According to r²SCAN, beta-cristobalite silica (I-42d) (-4.5% equibiaxial strain in (110), other strain components zero) has an average nearest-neighbor distance of 1.611 Å, a distance from oxygen to the closest atom in its first coordination shell of 1.611 Å and a d_max from O to its first coordination shell of 1.611 Å.

According to PBEsol, body-centered tetragonal indium (applied [001]–[100] shear of +3%) has an average nearest-neighbor distance of 3.246 Å.

According to r²SCAN, CsN2 (I4/mmm) (lattice fixed to that of CsO2) has an average nearest-neighbor distance of 1.784 Å and a mean first-shell distance at the N site of 1.155 Å.

According to PBEsol, lead chloride (Fm-3m) (lattice fixed to that of BaCl2) has an average nearest-neighbor distance of 3.137 Å and an average distance from the Pb site to its 8 nearest neighbors of 3.137 Å.

At the PBEsol level, Zr4CN3 (P4/mmm) (lattice fixed to that of Ti4CN3) shows an average nearest-neighbor distance of 2.111 Å and an average distance from the Zr site to its 6 nearest neighbors of 2.113 Å.

At the PBEsol level, TiRu2 (I4/mcm) (on the lattice of TiSb2) shows an average nearest-neighbor distance of 2.772 Å and an average distance from the Ru site to its 5 nearest neighbors of 2.808 Å.

At the PBEsol level, Al2NP (Pmc2_1) (lattice fixed to that of Ga2NP) shows an average nearest-neighbor distance of 2.050 Å and an average distance from the Al site to its 2 nearest neighbors of 1.970 Å.

According to PBEsol, AlAgRuPt (I-4m2) (lattice fixed to that of TiRuAgAl) has an average nearest-neighbor distance of 2.640 Å and an average distance from the Pt site to its 12 nearest neighbors of 2.767 Å.

According to PBEsol, copper scandium oxide (P6_3/mmc) (lattice fixed to that of CuInO2) has an average nearest-neighbor distance of 1.937 Å and an average distance from the Sc site to its 6 nearest neighbors of 2.168 Å.

At the PBEsol level, rock-salt titanium carbide (Fm-3m) (applied [110]–[001] shear of +3.38%) shows an average nearest-neighbor distance of 2.147 Å, a distance from carbon to the closest atom in its first coordination shell of 2.147 Å and a d_max from C to its first coordination shell of 2.147 Å.

According to PBEsol, WV2 (Fd-3m) (on the lattice of TaV2) has an average nearest-neighbor distance of 2.635 Å and an average distance from the W site to its 16 nearest neighbors of 2.954 Å.

At the PBEsol level, zinc oxide (-2.25% equibiaxial strain in (0001), other strain components zero) shows an average nearest-neighbor distance of 1.941 Å, a distance from oxygen to the closest atom in its first coordination shell of 1.941 Å and a d_max from O to its first coordination shell of 1.943 Å.

According to PBEsol, ZrNb2C3 (P-3m1) (lattice fixed to that of Hf2ZrC3) has an average nearest-neighbor distance of 2.301 Å and an average distance from the Nb site to its 6 nearest neighbors of 2.291 Å.

At the r²SCAN level, antifluorite potassium selenide (Fm-3m) (lattice fixed to that of K2S) shows an average nearest-neighbor distance of 3.208 Å and an average distance from the Se site to its 8 nearest neighbors of 3.208 Å.

According to PBEsol, cubic zinc sulfide (+3% equibiaxial strain in (001), other strain components zero) has an average nearest-neighbor distance of 2.367 Å, a distance from sulfur to the closest atom in its first coordination shell of 2.367 Å and a d_max from S to its first coordination shell of 2.367 Å.

At the PBEsol level, MgZn2S3 (I-4m2) (on the lattice of CdZn2S3) shows an average nearest-neighbor distance of 2.372 Å and an average distance from the Mg site to its 4 nearest neighbors of 2.454 Å.

At the PBEsol level, MgB2 (P6/mmm) (on the lattice of YB2) shows an average nearest-neighbor distance of 2.156 Å and an average distance from the Mg site to its 12 nearest neighbors of 2.688 Å.

According to PBEsol, zinc-blende GaAs (F-43m) (+2.4% uniaxial strain along [110], other dimensions held) has an average nearest-neighbor distance of 2.463 Å, a distance from arsenic to the closest atom in its first coordination shell of 2.463 Å and a d_max from As to its first coordination shell of 2.482 Å.

At the PBEsol level, hexagonal Na3P (P63/mmc) (+2% biaxial strain in the (0001) plane, other dimensions held) shows an average nearest-neighbor distance of 2.881 Å, a distance from sodium to the closest atom in its first coordination shell of 2.876 Å and a d_max from Na to its first coordination shell of 3.260 Å.

At the PBEsol level, A-lanthanum oxide (-3.6% axial strain along [0001] at fixed cross-section) shows an average nearest-neighbor distance of 2.407 Å, a distance from oxygen to the closest atom in its first coordination shell of 2.344 Å and a d_max from O to its first coordination shell of 2.660 Å.

According to PBEsol, GaSc2N3 (P-3m1) (lattice fixed to that of Sc2InN3) has an average nearest-neighbor distance of 2.257 Å and an average distance from the Ga site to its 6 nearest neighbors of 2.232 Å.

At the PBEsol level, zinc-blende aluminum phosphide (F-43m) (+1% equibiaxial strain in (001), other strain components zero) shows an average nearest-neighbor distance of 2.387 Å, a distance from phosphorus to the closest atom in its first coordination shell of 2.387 Å and a d_max from P to its first coordination shell of 2.387 Å.

At the PBEsol level, osmium disulfide (Pnnm) (lattice fixed to that of FeS2) shows an average nearest-neighbor distance of 2.139 Å and an average distance from the Os site to its 6 nearest neighbors of 2.223 Å.

At the PBEsol level, dibarium silicide (Pnma) (lattice fixed to that of Sr2Si) shows an average nearest-neighbor distance of 3.130 Å and a mean first-shell distance at the Ba site of 3.251 Å.